First-principles data

Calculations on near-interface regular Hf–O bond, a-HfO2 on a-In3GaZn2O8 (0.8 Å into the amorphous HfO2 from interface 1, total charge 0, reaction: Hf-O + H2 → Hf-H + H-O) with HISS (remark: one path at one site in one model; not checked against measurements) yield a forward barrier of 0.59 eV, a reverse barrier of 0.50 eV and a reaction energy (final less initial state) of 0.08 eV.
Calculations on an O atom (bonded to 2 In, 1 Ga and 1 Zn; 3.84 Å from the defect) at an O vacancy (charge +2; the missing O was bonded to 1 In, 1 Ga and 1 Zn; nearest metals Zn at 2.4 Å, In at 2.5 Å, Ga at 2.8 Å, Zn at 3.1 Å and Zn at 3.3 Å) in a-InGaZnO (In:Ga:Zn = 1:3:2) with HSE06 on r2SCAN geometries (remark: such values missed their lab check; a learned potential made the glass) yield a quadrupole coupling C_Q of ¹⁷O of 2.71 MHz.
With r2SCAN meta-GGA, we obtain for the asymmetric 21.8° grain boundary (1 -5 3)/(1 -17 5) (Σ21) in fcc Ir a radius of the largest interstitial hole, to the nearest nucleus of 2.25 Å.
Calculations on a neutral In atom on Al's site in clean AlN(10-10) (1.23 nm² cell) with rev-vdW-DF2//r2SCAN+rVV10 (remark: r2SCAN+rVV10 missed its lab check) yield a segregation energy from the sixth atomic layer to the top atomic layer (negative if favourable) of -0.81 eV, a segregation energy from the sixth atomic layer to the second atomic layer (negative if favourable) of 0.04 eV, a segregation energy from the sixth atomic layer to the third atomic layer (negative if favourable) of -0.18 eV and a segregation energy from the sixth atomic layer to the fourth atomic layer (negative if favourable) of -0.02 eV.
With LC-ωPBE-D3(BJ)/SMD//B3LYP-D4, we obtain for the aqueous cleavage of the Si-N bond of SiCl(OH)2-NHSiH3 (a cluster model of nitride with leftover Cl) by HF (3 further explicit waters, etchant at 1 mol/L, associative path) (remark: this method missed its lab check; in ωB97M-V/SMD it lies below a neighboring minimum, so is no barrier from that side) a Gibbs energy of the second transition state relative to the separated reactants (H transfer, 25 °C) of 11.0 kJ/mol.
With DFT (PBEsol), we obtain for N atoms dispersed at random in the lattice interstices of nickel monoaluminide (space group No. 221) (concentration of 11.8 per 100 host sites) a shortest distance from N to the nearest N of 2.68 Å, a shortest distance from N to the nearest Al of 1.83 Å, a shortest distance from N to the nearest Ni of 1.85 Å, a shortest distance from Al to the nearest Al of 2.62 Å, a shortest distance from Al to the nearest Ni of 2.26 Å and a shortest distance from Ni to the nearest Ni of 2.30 Å.
With r2SCAN+rVV10, we obtain for Zn/Si co-doped rocksalt AlN with 16.7% Zn and 16.7% Si on the cation sites (zero pressure, one Al32Zn8Si8N48 SQS) a volume per cation site of 16.68 Å³.
Calculations on SiCl4 on Ni-terminated δ-Ni2Si(100), axes b < a < c with detailed balance with unit sticking on optB88-vdW//rev-vdW-DF2 (remark: the same calculation in rev-vdW-DF2 missed its lab check on binding energies) yield a log10 of the desorption rate constant in s⁻¹ (200 °C) of 6.4, a log10 of the desorption rate constant in s⁻¹ (300 °C) of 8.0 and a log10 of the desorption rate constant in s⁻¹ (400 °C) of 9.1.
Calculations on the pentatitanium trisilicide(0001) surface (space group No. 193) (outer planes as cut: Ti3Si3/Ti2/Ti3Si3/Ti2 at depths of 0.0/1.3/2.6/3.8 Å) with r2SCAN+rVV10//rev-vdW-DF2 (remark: not checked against measurements) yield a surface energy (at mid-range chemical potentials) of 2.20 J/m².
With ωB97M-V//ωB97X-D3(BJ), we obtain for gaseous HNSi (name: iminosilylene) a change in the cation's energy on relaxing from the neutral's geometry of -0.27 eV.
With r2SCAN + transition-state theory with r2SCAN vibrations, we obtain for pentamolybdenum trisilicide (space group No. 140) (0.2 at% Mo above stoichiometry) (remark: this method missed its lab check on diffusion in compounds; a lower path may exist) a Arrhenius activation energy at 300 °C of the net-transport (not tracer) diffusivity of Mo (along c) of 3.66 eV, a log10 of the net-transport (not tracer) diffusivity of Mo in cm²/s at 100 °C (along c) of -49.6, a log10 of the net-transport (not tracer) diffusivity of Mo in cm²/s at 300 °C (along c) of -32.3, a log10 of the net-transport (not tracer) diffusivity of Mo in cm²/s at 400 °C (along c) of -27.5, a prefactor of the net-transport (not tracer) diffusivity of Mo (along c) of 0.7 cm²/s and an activation volume of the net-transport (not tracer) diffusivity of Mo (along c) of 0.60 atomic volumes.
Calculations on polar orthorhombic (Pca21) ZrO2 with Al on 3.12% of the cation sites and Ta on 3.12% of the cation sites (stress-free, single Zr30AlTaO64 special quasirandom structure, collective polarization reversal through the Pbcm intermediate with oxygen crossing the cation planes) with r2SCAN+rVV10 yield a volume per cation site (at the transition state) of 32.76 Å³ and a calculated band gap (at the transition state) of 4.10 eV.